SrLa2O4 (Fd-3m), Ba substituting for La, 1 in 8 by r²SCAN+D3(BJ)-ATM => ΔE_sub 4.61 eV
HfBaSe3(0 1 0) surface (Cmcm, orthorhombic), 10.7 Å thick by DFT-r2SCAN => electron affinity χ 3.85 eV
YPd5Al2 (I4/mmm), (100) surface, 4.1 Å film by DFT-PBEsol => computed band gap Eg 0.00 eV
MgRh4Zn2In (P4/mmm) by DFT (LDA) => mean density of states in a window of roughly ±0.4 eV centred on EF 0.583 states/eV per atom